According to B3LYP-D4/C-PCM, the first transition state in the aqueous cleavage of the Sn-O bond of Sn(CH3)(OH)2-OSn(OH)2CH3 (a cluster model of a tin-oxo resist) by HF (3 further explicit waters, etchant at 1 mol/L, a path on which the metal first binds the new group; at this point: Sn-F forms) has a Sn-O bond distance (bond to the leaving group) of 1.996 Å, an imaginary frequency magnitude of 61 cm^-1, a length of the forming Sn–F bond of 3.130 Å and an angle between the forming bond and the leaving-group bond of 78 degrees.
According to B3LYP-D4/C-PCM, the intermediate in the aqueous cleavage of the Sn-O bond of Sn(OH)3-OSn(OH)2CH3 (a cluster model of a tin-oxo resist) by F⁻ (3 further explicit waters, etchant at 1 mol/L, a path on which the metal first binds the new group; at this point: with the bond whole and a new group other than water on the metal) has a Sn-O bond distance (bond to the leaving group) of 2.122 Å, a tin–fluorine distance in the new bond of 2.036 Å and an angle between the newly bound group and the leaving group at the reaction center of 168 degrees.
At the B3LYP-D4/C-PCM level, the first intermediate in the aqueous cleavage of the Sn-O bond of Sn(OH)3-OSi(OH)3 (a cluster model of a silicate of Sn) by H2O2 (keeping its O-O bond) (3 further explicit waters, etchant at 1 mol/L, a path on which the metal first binds the new group; at this point: with the bond whole and a new group other than water on the metal) shows a Sn-O bond distance (bond to the leaving group) of 2.023 Å.
According to B3LYP-D4/C-PCM, the first transition state in the aqueous cleavage of the Sn-O bond of Sn(OH)3-OGa(OH)2(H2O) (a cluster model of an oxide of In, Ga, Zn or Sn, such as IGZO or ITO) by HCl (3 further explicit waters, etchant at 1 mol/L, its parts already together, a path on which the metal first binds the new group; at this point: Sn-Cl forms) has a Sn-O bond distance (bond to the leaving group) of 1.963 Å, an imaginary frequency magnitude of 65 cm^-1, a length of the forming Sn–Cl bond of 3.149 Å and an angle between the forming bond and the leaving-group bond of 80 degrees.
At the B3LYP-D4/C-PCM level, the third transition state in the aqueous cleavage of the Sn-O bond of Sn(OH)3-OSi(OH)3 (a cluster model of a silicate of Sn) by H2O2 (keeping its O-O bond) (3 further explicit waters, etchant at 1 mol/L, a path on which the metal first binds the new group; at this point: Sn-O breaks) shows a Sn-O bond distance (bond to the leaving group) of 3.070 Å and an imaginary frequency magnitude of 51 cm^-1.
According to B3LYP-D4/C-PCM, IM2 (aqueous Sn–O cleavage by HF₂⁻, Sn(OH)₃-OSn(OH)₃ cluster model of SnO₂) (1 further explicit water, etchant at 1 mol/L, a path on which the metal first binds the new group; at this point: with the bond whole and a new group other than water on the metal) has a Sn-O bond distance (bond to the leaving group) of 2.136 Å, a tin–fluorine distance in the new bond of 2.022 Å and an angle between the newly bound group and the leaving group at the reaction center of 178 degrees.
At the ωB97X-D3(BJ) level, gaseous Sn(O)Me2 (name: dimethyloxotin) shows a Sn–O distance of 1.823 Å, a centre-to-ligand Sn–C distance of 2.131 Å, a C–Sn–C angle of 113 degrees and a C-Sn-O bond angle of 124 degrees.
According to B3LYP-D4/C-PCM, the second intermediate in the aqueous cleavage of the Sn-O bond of Sn(OH)3-OGa(OH)2(H2O) (a cluster model of an oxide of In, Ga, Zn or Sn, such as IGZO or ITO) by H3PO4 (3 further explicit waters, etchant at 1 mol/L, a path on which the metal first binds the new group; at this point: with the bond whole and a new group other than water on the metal) has a Sn-O bond distance (bond to the leaving group) of 2.143 Å.